| formula | system | theory | remark | segregation energy from its most stable site in bulk Ir (negative if bound) [eV] |
|---|---|---|---|---|
| interstitial C at the asymmetric 52.2° grain boundary (3 -4 0)/(2 -11 10) (Σ75) in fcc Ir | site ranked 113 of 160 from the most stable by a learned potential, 0.9 solute atoms per nm² | RPBE | not checked against measurements | -0.35 |